Calculated properties

| Crystal | Space group | Method | Result |
|---|---|---|---|
| intermetallic RhPd$_3$Pt$_4$ | I4/mmm, #139 | r2SCAN | d$_{NN}$(Pd–Pt) 2.75 Å; d$_{NN}$(Rh–Pt) 2.75 Å; d$_{NN}$(Pd–Pd) 2.76 Å |
| BaEu$_2$CoO$_5$ (barium europium cobalt oxide) | Immm, #71 | r²SCAN+U | d$_{NN}$(Co–O) 1.89 Å; d$_{NN}$(Eu–O) 2.33 Å; d$_{NN}$(Ba–O) 2.94 Å |
| RbLiB$_2$Cl$_8$ | R-3, #148 | r2SCAN | d$_{NN}$(B–Cl) 1.86 Å; d$_{NN}$(Li–Cl) 2.64 Å; d$_{NN}$(Rb–Cl) 3.49 Å |
| intermetallic YPt$_8$ | I4/mmm, #139 | r2SCAN | d$_{NN}$(Pt–Pt) 2.79 Å; d$_{NN}$(Y–Pt) 2.85 Å |
| intermetallic PrPdPb | P-62m, #189 | r2SCAN | d$_{NN}$(Pd–Pb) 2.89 Å; d$_{NN}$(Pr–Pd) 3.15 Å |
| Hg$_3$MoTe$_2$F$_6$ | C2/m, #12 | r²SCAN+U+rVV10 | d$_{NN}$(Mo–F) 1.94 Å; d$_{NN}$(Hg–Te) 2.66 Å |
| Lu6FeSb2 | P-62m | r2SCAN | d$_{NN}$(Lu–Fe) 2.79 Å; d$_{NN}$(Lu–Sb) 3.11 Å |
| intermetallic Y$_2$InSn | P2$_1$/m, #11 | r2SCAN | d$_{NN}$(In–Sn) 2.93 Å; d$_{NN}$(Y–In) 3.13 Å; d$_{NN}$(Y–Sn) 3.16 Å |
| TlIn2TiBr6 | P-1 | r²SCAN+U+rVV10 | d$_{NN}$(Ti–Br) 2.56 Å; d$_{NN}$(In–Br) 3.12 Å; d$_{NN}$(Tl–Br) 3.24 Å |
| intermetallic Ca$_2$Ag$_6$Sn | C2/m, #12 | r2SCAN | d$_{NN}$(Ag–Ag) 2.76 Å; d$_{NN}$(Ag–Sn) 2.76 Å; d$_{NN}$(Ca–Ag) 3.17 Å |
| MgPd3Au | C2/c | r2SCAN | d$_{NN}$(Mg–Pd) 2.77 Å; d$_{NN}$(Pd–Au) 2.77 Å |
| OsOF$_5$ (osmium(VII) oxide pentafluoride) | Pnma, #62 | r²SCAN+rVV10 | d$_{NN}$(Os–O) 1.66 Å; d$_{NN}$(Os–F) 1.85 Å |
| TaNbTe$_4$ (tantalum niobium telluride) | P1, #1 | r²SCAN+rVV10 | d$_{NN}$(Nb–Te) 2.67 Å; d$_{NN}$(Ta–Te) 2.67 Å |
| Ta$_4$GaC$_2$ (tantalum gallium carbide) | Cmcm, #63 | r2SCAN | d$_{NN}$(Ta–C) 2.16 Å; d$_{NN}$(Ta–Ga) 2.57 Å |
| La2Rh2Zn | P4/mbm | r2SCAN | d$_{NN}$(La–Rh) 2.82 Å; d$_{NN}$(Rh–Zn) 2.87 Å |
| intermetallic LiAu$_5$ | Cmmm, #65 | r2SCAN | d$_{NN}$(Li–Au) 2.81 Å; d$_{NN}$(Au–Au) 2.84 Å |